DFT results

formula, symmetry, system, functional, remark, result
amorphous In-Ga-Zn-O (In:Ga:Zn = 1:2:1), -, "O atom (bonded to 2 Ga and 1 Zn; 3.42 Å from the defect) at an O vacancy holding one H (charge +1; as H on metal; the missing O was bonded to 2 In and 1 Ga; nearest metals Ga at 1.9 Å, In at 2.3 Å, In at 2.3 Å, Zn at 3.0 Å and In at 3.7 Å)", HSE06 on r²SCAN geometries, such values missed their lab check; a learned potential made the glass, ¹⁷O NMR quadrupolar coupling parameter C_Q 4.95 MHz
free-standing (001) slab of polar orthorhombic (Pca21) HfO2 with 6 cation layers, -, "polar axis c, 1×2 cell, with 2 × (OH⁻ added on the positive face and H⁺ added on the negative face), doped with 1 N for O and 1 F for O per 52 Å² cell, dopants in the outermost cation layer at the polarization's positive face", LDA on r²SCAN+rVV10 geometries, the same calculation in r2SCAN+rVV10 missed its lab check; includes a lasting rearrangement of the host, segregation energy relative to the middle of the film (negative if favorable) -1.495 eV per N
antiparallel bilayer of H-WTe2 on ZrS2 in AbC AcA stacking, -, "stacking sequence read from the bottom up, capital letters denote anions, lattice-matched by strain", optB86b-vdW, "not checked against measurements; rough, as the gap is nearly or fully closed; sensitive to the choice of valence shells", interlayer spacing d (between the facing atomic planes) 3.119 angstrom
"hydroxylated bixbyite In2O3(111), with 3.4 bridging OH per nm²", -, "reaction O-InMe2* + OH → O-InMe(OH)* + Me (ligand's substitution by a radical; following O-H* + InMe3 → O-InMe2* + CH4; the grafted In is bonded to one O and one OH of the surface), 1.78 nm² cell", r²SCAN+rVV10, the surface has already gained unpaired spins, "ZPE shift of the forward reaction barrier, from the adsorbed state 0.00 eV; change in the pre-reaction adsorption energy on including ZPE 0.05 eV"
a free-standing (-111) film of 6 cation layers cut from monoclinic (P21/c) Hf0.5Zr0.5O2, -, "Hf and Zr in alternate planes, with 2 H2O taken up on each face, doped with 2 Y for Hf and 1 O vacancy per 44 Å² cell, dopants in the middle layers", PBEsol on r²SCAN+rVV10 geometries, not checked against measurements, "doping reaction energy (reactant: bixbyite Y2O3, by-product: monoclinic HfO2) 0.659 eV per Y"
bare rutile GeO2(110), -, "etch step (*O)GeCl4 → the surface without it + GeCl4(g) (GeCl4 leaving; once the site has reacted with 4 HCl), 1.07 nm² cell", rev-vdW-DF2//r²SCAN+rVV10, not checked against measurements; sensitive to the slab's thickness, reaction energy ΔE with the products at infinite separation 0.18 eV
monoclinic zirconium(IV) oxide, -, "Hf incorporated on the Zr sublattice paired with Si incorporated on the Zr sublattice (Hf(Zr)–Si(Zr)), charge -1, C1 symmetry, local vibrational mode: the highest of 2, mainly a stretch of O-Si", DFT (r2SCAN), "its lab check passed, but had no case like this", harmonic frequency ω 869 cm⁻¹; harmonic LVM frequency ω with ³⁰Si instead of ²⁸Si as the defect Si atom 864 cm⁻¹; ¹⁸O-labelled mode wavenumber in the harmonic approximation (label replacing one ¹⁶O at 1.66 Å from the Si of the defect) 837 cm⁻¹
"dimerized Ge(100)-(2×1), θ(H) = 1 ML, one H on every dimer atom", -, "reaction Ge-H* + AlMe2(OiPr) → Ge-Me* + AlHMe(OiPr) (ligand's swap with surface hydrogen), A = 1.28 nm² per surface cell", r²SCAN+rVV10, -, Ge-C bond length of the newly formed bond in the product 1.97 angstrom
one F atom replacing one O atom in a-InGaZnO4 at a reduced density of 5.53 g/cm³, -, "O site originally coordinated by Ga (1.87 Å) and three In (2.11, 2.24 and 2.42 Å)", DFT (r2SCAN), a learned potential made the glass; not checked against measurements; one site in one model; includes a lasting rearrangement of the glass, "Fermi level, counted upwards from the conduction band minimum, at which the ion takes two electrons and parts into a neutral O vacancy and a distant ion (charge +1) 0.69 eV"
Al diffusion along the Σ3 (110) twist grain boundary in bcc Mo, -, -, RPBE, the same calculation in r2SCAN missed its lab check, "E_a along [1-12], with any defect formation energy included 3.41 eV; E_a along [1-1-1], with any defect formation energy included 3.22 eV; change in diffusion activation energy from bulk to boundary (direction of lowest activation energy) -0.77 eV; ΔQ + E_seg for the direction of lowest activation energy, with ΔQ = Q_gb − Q_bulk -0.74 eV"
interstitial oxygen close to the interface of a-HfO2 on 1L WS2, -, "0.1 Å into the monolayer WS2 from interface 1, bonded to 1 S at charge 0, bonded to 1 H + 1 Hf at charge -2", HSE06+D3(BJ), one site in one model; a metastable level; the defect moves or rebonds away from this site; this method missed its lab check, "energy separation from the monolayer WS2 VBM up to the (-1/-2) transition level 0.30 eV; (-1/-2) transition level below the conduction band minimum of monolayer WS2 1.77 eV; E_t − E_v (-1/-2), a-HfO2 1.56 eV; trap depth below the conduction band of amorphous HfO2, -1/-2 transition 4.00 eV"
"silicon (001) (clean, 2x1 reconstruction)", -, "band of the Ge-Si stretch of SiH2 bonded to Cl and Ge (mixed with the motion of the slab's own bonds; one mode per cell) at the reacting site after the step SiH3Cl(g) → SiH2Cl* + H* (at the two atoms of one dimer (bare Si and bare Ge)), in-plane cell area of 2.4 nm²", DFT (PBEsol), the product may have lower forms, harmonic frequency ω 348 cm⁻¹
adsorbate-free Ru(0001), -, "N atom (bonded to 2 C and Ta, and to Ru of the surface; one of 2 alike) of intact adsorbed Ta(NtBu)(NEt2)3, adsorbed at a surface density of 0.63 × 10¹⁴ per cm²", r²SCAN ΔSCF on r²SCAN+rVV10 geometries, not checked against measurements, "core-level N 1s binding-energy shift (relative to N bonded to 2 C and Ta in gaseous Ta(NtBu)(NEt2)3, after adding the adsorbate-free surface's work function) 0.27 eV; initial-state part of the N 1s shift (relative to N bonded to 2 C and Ta in gaseous Ta(NtBu)(NEt2)3, after adding the adsorbate-free surface's work function) 2.41 eV; final-state (screening) part of the N 1s shift (relative to N bonded to 2 C and Ta in gaseous Ta(NtBu)(NEt2)3, after adding the adsorbate-free surface's work function) -2.14 eV"
N_O defect near the interface between amorphous Al2O3 and the amorphous InGaZn4O7 beneath it, -, "6.4 Å from interface 1 in a-InGaZn4O7, coordinated by 1 Ga, 1 In and 2 Zn", hybrid DFT (HSE06), one site in one model; this method missed its lab check, "isotropic N-14 hyperfine coupling constant of the atom with the largest spin density, charge state +3 21.8 MHz"
In-Ga-O in the amorphous phase (In:Ga at. ratio 2:1), -, "In atom (bonded to 6 O; 3.72 Å from the defect) at an O vacancy holding one H (charge +1; as H on metal; the missing O was bonded to 2 In and 1 Ga; nearest metals Ga at 1.9 Å, In at 2.1 Å, In at 2.7 Å, In at 3.3 Å and In at 3.5 Å)", DFT (r2SCAN), "such values missed their lab check, which had only other elements; a learned potential made the glass", C_Q (e²qQ/h) of ¹¹⁵In 410 MHz; EFG tensor asymmetry 0.69
a-HfO2-coated a-Al2O3, -, O atom (bonded to 2 Al at 1.75 to 1.76 Å and 1 Hf at 2.11 Å; 2.4 Å from the defect's centre; 0.9 Å into the amorphous Al2O3 from the interface) at interstitial H (charge -1; 0.2 Å into the amorphous HfO2 from the interface) in a stack, HSE06 ΔSCF, atoms' shifts narrowly missed their lab check; one small model of the interface; includes a wider rearrangement of the stack, O 1s BE shift vs. the same atom without the defect -0.57 eV
bare Ta(110) substrate, -, "ordered monolayer of the thiol C11H24S (R-SH → RS* + ½ H2, R = undecyl), packing density 3.72 molecules/nm², 2 per supercell", rev-vdW-DF2, -, number of tail bonds in the gauche conformation 0 per cell; average number of bonds to the surface 4 per molecule; mean bonding distance between sulfur in the molecule and tantalum in the surface 2.58 angstrom
adsorbate-free Ir(111), -, "band of the symmetric C-H stretch of CH3 bonded to N (5 modes per cell) at the reacting site after the step Ti(NMe2)4 → Ti(NMe2)3* + NMe2*, in-plane cell area of 1.0 nm²", rev-vdW-DF2, the product may have lower forms, avg. bond length (stretching bonds) 1.111 angstrom
Ru solute at the Σ13(320)[001] symmetric tilt grain boundary of fcc Cu, -, "solute in place of Cu, solute density per area 4.34 nm⁻²", PBEsol + Landauer transport, the same calculation in r2SCAN missed its lab check on pure metals' clean boundaries; what a magnetic solute adds depends strongly on the functional; the functionals differ on the solute's moment; may not be converged; its magnetic state is unsure, spin-up specific resistance 1.17 fΩ m²; spin-down specific resistance 1.17 fΩ m²
SiH2Cl2 on the Si-terminated IrSi(011) surface (axes b < a < c) with a precoverage of 19.1 Ir per nm², -, in-plane cell area 1.57 nm², rev-vdW-DF2, this method missed its lab check on clean surfaces; the surface itself rearranges; it may split as it lands, binding energy to the surface (negative if bound) -0.74 eV
single adatom of Pd at a step of type A (square microfacet) on Co(0001), -, -, transition-state theory on RPBE, the same calculation in r2SCAN+rVV10 missed its lab check on barriers, terrace site-to-site jump frequency per path at 25 °C 2e+10 s⁻¹; terrace site-to-site jump frequency per path at 100 °C 4.8e+10 s⁻¹
4H-carborundum, P63mc, "B incorporated on the C sublattice paired with the F interstitial (B(C)–F(i)), 4H polytype, charge -1, spin 1/2, on the quasi-cubic site of C, about Cs symmetry, nucleus: C with 4 Si at 1.88 to 1.90 Å, 3.04 Å from the atom with the most spin, mean of 2 alike", PBEsol on HSE06 geometries, this charge is never the stable one, isotropic HFCC for ¹³C 8.52 MHz; anisotropic ¹³C HFC A_aniso (A∥ = A_iso + 2A_aniso) 2.90 MHz; Voronoi spin population of the atom 0.027 electrons
amorphous In-Ga-Zn-O (In:Ga:Zn = 3:2:1), -, "Ga atom (bonded to 4 O; 2.94 Å from the defect) at an O vacancy (charge +2; the missing O was bonded to 1 In and 2 Ga; nearest metals Ga at 1.7 Å, In at 2.4 Å, Ga at 2.9 Å, Ga at 3.0 Å and In at 3.4 Å)", HSE06 on r²SCAN geometries, "such values missed their lab check; a learned potential made the glass; includes a lasting rearrangement of the glass; the sign means little, as η is near 1", ⁷¹Ga quadrupolar coupling constant C_Q -13.3 MHz
gas-phase oxidative addition NbCp(CO)3 + CH3OH → NbH(CH3O)Cp(CO)3, -, -, ωB97X-D3(BJ), -, Hirshfeld atomic charge on niobium in reactant 1 0.40 e; length of the oxygen–hydrogen bond that reacts in the second reactant 0.96 angstrom; MBO(O–H) for the reacting bond in the second reactant 0.98; Hirshfeld charge on O in the second reactant -0.26 e
wurtzite ZnO, P63mc, "Cu on Zn's site next to Ga on Zn's site, charge +1, spin 1/2, about C1 symmetry", DD-PBE0 on HSE06 geometries, -, total spin-up minus spin-down population of the Cu atoms 0.78 electrons; total spin-up minus spin-down population of the Ga atoms 0.00 electrons; total spin-up minus spin-down population of the O atoms 0.21 electrons; total spin-up minus spin-down population of the Zn atoms 0.01 electrons
surface reaction Al(C2H5)3* + CuI* → Al(C2H5)3I* + Cu* on an Al/Cu-terminated θ-CuAl2(101) slab, -, -, rev-vdW-DF2, this method puts whole depositions too far uphill, reaction energy with each species adsorbed separately 0.31 eV
amorphous In-Ga-Zn-O (In:Ga:Zn = 2:1:2), -, "Zn atom (bonded to 3 O; to 4 O without the defect; 2.38 Å from the defect) at an O vacancy holding one H (charge +1; as H on metal; the missing O was bonded to 2 In and 1 Zn; nearest metals In at 2.1 Å, Zn at 2.5 Å, Zn at 2.6 Å, In at 2.7 Å and Zn at 3.2 Å)", DFT (r2SCAN), such values missed their lab check; a learned potential made the glass, ⁶⁷Zn quadrupolar coupling constant C_Q 54.5 MHz; EFG tensor asymmetry 0.23
Zr_Se defect in a free-standing 2H-WSe2 monolayer, -, -, hybrid DFT (HSE06), "such sites, shapes and spins missed their lab check", "total spin moment, charge state -1 1 Bohr magnetons; nearest-neighbour Zr–W distance in charge state -1 2.71 angstrom; net atomic charge of Zr from Bader analysis, charge state -1 1.23 e"
H interstitial near the interface between HfO2/SiO2 and Si0.75Ge0.25(001) strained to Si, -, "0.6 Å into the amorphous SiO2 from interface 4, the lower (001) face of Si0.75Ge0.25 against SiO2, bonded to 2 Si at charge +1, bonded to 1 Si at charge -1", TASK, one site in one model; the same calculation in HSE06 missed its lab check, thermodynamic charge-state transition energy (0/-1) from the valence band top of Si0.75Ge0.25 0.42 eV
reaction chd* → cyclo[CH2CHCHCHCHCH]* + H* on Rh(111) precovered with 1.9 (Cp) per nm², -, "1.57 nm² cell, chd: 1,3-cyclohexadiene", harmonic transition-state theory on optB88-vdW//rev-vdW-DF2, "the same calculation in rev-vdW-DF2 missed its lab check on clean surfaces' barriers; any barrier to entering the layer is left out; may be too fast, as any rise to the separated fragments isn't counted", "log₁₀ of the reaction probability per gas-surface collision at 300 °C, without blocking by the layer 0.0"
rhodium aluminide, Pm-3m, "Na diffusing by the vacancy mechanism, Al-site substitutional–vacancy pair, vacancy also on the Al site", DFT (r2SCAN), not checked against measurements, "E_b(solute–vacancy), with E_b > 0 for attraction -0.20 eV"
amorphous ZrO2 film with TiN(001) top and bottom electrodes and 5.2 × 10¹⁴ cm⁻² of extra oxygen, -, O atom (bonded to 1 Ti at 1.97 Å and 2 Zr at 2.09 to 2.10 Å; 0.4 Å from the defect's centre; 2.0 Å into the amorphous ZrO2 from the electrode's outer plane) at an O vacancy (2.0 Å into the amorphous ZrO2 from the electrode's outer plane) in a stack, LAK ΔSCF on r²SCAN geometries, atoms' shifts narrowly missed their lab check; one small model of the interface; includes a wider rearrangement of the stack; atoms move off their sites; the defect has rebonded away from its first site, O 1s BE shift vs. the same atom without the defect 0.85 eV